Simulation summary

SnPt₂S₄Se₂ in P3m1, +3% strain along [11̄00], no Poisson relaxation | r2SCAN+D3(BJ) (remark: without LO-TO splitting) | ω_max(Γ): 335 1/cm
Zr2Ti3VO2 in Imm2, -3.6% uniaxial strain along [010] | PBEsol (remark: without LO-TO splitting) | ω_max(Γ): 565 1/cm